Computed values

rSCAN gives Zn on the Li site (ZnLi) in hexagonal BaLiSb (P63/mmc) (1 out of 8) (remark: doubtful: the moment doesn't fit the electron count, so bands are partly filled on this k-mesh) a total magnetic moment per cell of 0.751 μ_B and a maximum local spin moment of 0.061 μ_B.
MS-PBEl predicts that tetragonal MnMg23B8N24 (I4mm) has a maximum local spin moment of 4.242 μ_B.
PBEsol predicts that orthorhombic RhLaSi2 (Cmcm) has an a-axis length of 4.279 Å, a cell parameter along the b axis of 16.81 Å, a unit-cell parameter c of 4.185 Å, a crystal density of 6.574 g/cc, a mean nearest-neighbour distance of 2.583 Å and a shortest interatomic distance d_min of 2.368 Å.
r2SCAN+D3(BJ) predicts that a freestanding sheet of monoclinic Sn2Se3Te (Pm) (1-layer slab) has a calculated minimum direct band gap of 0.356 eV.
PBEsol+DMFT predicts that tetragonal Ga4Co5Mn (P4/mmm) has a calculated band gap of 0.00 eV.
r2SCAN gives a neutral N interstitial defect (N(i)) in tetragonal tantalum phosphide (I41md) (36 atoms per supercell) a maximum host-atom displacement of 0.149 Å.
PBEsol+SOC predicts that orthorhombic RhNi5MnTa (Pmmm) (remark: doubtful: it includes the strain energy of another functional's geometry) has a mixing energy relative to TaMnRh6 and TaMnNi6 in the P4/mmm structure of 4.826 meV/atom.
optB86b-vdW predicts that S on the Se site (SSe) (3-fold site) in a sheet of Bi2Sb2Se3Te3 (1 out of 6) (remark: doubtful) has an electron affinity χ of 5.14 eV.
PBEsol gives the (001) orthorhombic PtMg2Sr surface (Cmcm) (12.2 Å thick layer) a DOS near EF (about ±0.2 eV) of 0.534 states/eV per atom.
PET-OMat-S (machine-learned potential) gives a neutral native Cd interstitial (Cd(i)) in rhombohedral Zn3Cd4S6Se (R3m) (supercell size: 42 atoms, reference: pure elements) an E_form of 2.27 eV.
r2SCAN+SOC gives the (101) tetragonal BiAu3Mg2 surface (P4/mmm) (15.8 Å thick layer) a calculated band gap of 0.00 eV.
TASK predicts that Se on the Sb site (SeSb) in tetragonal Al4InPSb4 (I-4) (1 out of 12) has a calculated maximum bandgap in the neighbourhood of the Fermi energy of 1.966 eV and a calculated highest occupied to lowest unoccupied eigenvalue gap of 0.000 eV.
r2SCAN predicts that a neutral vacancy on the Ni sublattice (VNi) (12-fold site) in monoclinic Ni7Sc3B2 (C2/m) (supercell size: 36 atoms, reference: pure elements) has an E_form of 2.46 eV.
HSE06 predicts that Te on the P site (TeP) (site 2 of 4) in triclinic Al5InP4Sb2 (P1) (1 out of 12) has a calculated maximum bandgap in the neighbourhood of the Fermi energy of 1.170 eV and a calculated highest occupied to lowest unoccupied eigenvalue gap of 0.000 eV.
PBEsol gives orthorhombic YB2C (Pbam) a Debye temperature derived from elastic moduli of 830.7 K.
r2SCAN gives a slab model of the (111) surface of RhIr3 (roughly 9 Å in thickness, outermost Rh sites occupied by Zr) (remark: doubtful) a DOS near EF (about ±0.2 eV) of 0.836 states/eV per atom.